- FeNi3 (space group R-3m), (11-20) slab, 7.4 Å film: PBEsol work function φ 4.45 eV
- plutonium antimonide (PuSb) (space group Fm-3m), (001) slab, 12.3 Å film: HSE06 work function φ 4.20 eV
- BaZn, (110) film, about 11 Å thick, with La for the outermost Ba: HSE06 work function φ 3.08 eV
- TiHf3Te8 (space group R-3m), two-dimensional crystal, 3 layers: rev-vdW-DF2 work function φ 5.01 eV
- SnAu9 (space group C2/m), (010) slab, 8.3 Å film: GAM work function φ 4.66 eV
- ruthenium monosulfide (RuS), neutral missing sulfur atom in a sheet, 36-atom cell: WC work function φ 4.90 eV
- PtMo4Ta5 (space group P4/mmm), (110) slab, 9.1 Å film: PBEsol work function φ 4.68 eV
- CuAg2Au5 (space group I4/mmm), (100) slab, 6.0 Å film: HSE06 work function φ 4.66 eV
- IrFe2 (space group C2/m), (001) slab, 11.7 Å film: HSE06 work function φ 4.58 eV
- Al6FeGe2 (space group P-62m), (10-10) slab, 17.5 Å film: r2SCAN+rVV10 work function φ 4.03 eV
- MoNb4, slab model of the (110) surface, about 10 Å thick ({310} on the underlying cubic axes), with W for the outermost Nb: PBEsol work function φ 4.17 eV
- Nb5Ta4 (space group I4/mmm), (100) slab, 19.7 Å film: r2SCAN work function φ 3.59 eV
- LaRhBN (space group P4/nmm), (001) surface, 14.9 Å film: r2SCAN+SOC work function φ 1.75 eV
- CuPd2Mg (space group Fm-3m), (110) slab, 8.6 Å film: LDA work function φ 4.45 eV
- V5Ti (space group C2/m), (110) slab, 14.5 Å film: HSE06 work function φ 3.83 eV
- NiCo3Rh2 (space group P3m1), (11-20) slab, 3.9 Å film: vdW-DF-cx work function φ 4.24 eV
- CaNbB4 (space group P6/mmm), (11-20) surface, 4.6 Å film: SOGGA work function φ 3.59 eV
- GaCoRuGe (space group F-43m), (110) slab, 10.4 Å film: HSEsol work function φ 4.97 eV
- Sc4TiO4Se4 (space group C2/m), (100) surface, 19.7 Å film: PBEsol work function φ 3.91 eV
- In4MgSr5 (space group P4/mmm), (110) slab, 5.7 Å film: HSE12s work function φ 2.70 eV
- In5Cu2Sr (space group C2/m), (001) slab, 4.0 Å film: PBEsol work function φ 4.13 eV
- Bi2AuSr, slab model of the (100) surface, about 7 Å thick (on the ordered crystal's own axes), with Eu for the outermost Sr: BEEF-vdW work function φ 3.95 eV
- Sm2O3 (space group P-3m1), (0001) surface, 5.8 Å film: PBEsol+SOC work function φ 4.73 eV; vs experiment: Sm2O3 (phase not stated): work function 2.8 eV (thermionic)
- Sc2TeSe (space group P-6m2), (11-20) slab, 9.7 Å film: HSE06 work function φ 3.21 eV
- Zn2AgY3 (space group P4/mmm), (110) slab, 5.0 Å film: HSE06 work function φ 3.27 eV
- Zr2TiGa2 (space group P4/mbm), (100) surface, 7.0 Å film: r2SCAN+D3(BJ)-ATM work function φ 3.80 eV
- WMo2Si6 (space group Fmmm), (001) surface, 13.6 Å film: SG4 work function φ 4.12 eV
- ZnPdY (space group P-62m), (10-10) slab, 6.2 Å film: WC work function φ 2.72 eV
- Nb2SC MAX phase (space group P63/mmc), (11-20) slab, 4.9 Å film: PBEsol work function φ 3.94 eV
- AlRu3Ta4 (space group P4/mmm), (110) slab, 8.5 Å film: HSE06 work function φ 4.50 eV
- Pd (space group Fm-3m), (311) surface, 3.5 Å film: PBEsol work function φ 4.83 eV; vs experiment: Pd (fcc, Fm-3m): work function 4.97 eV (photoelectric)
- TiPd7 (space group I4/mmm), (100) surface, 3.9 Å film: PBEsol work function φ 5.03 eV